NiAs-type SnIr (P63/mmc) by DFT-r2SCAN → shear modulus G 63 GPa, E 168 GPa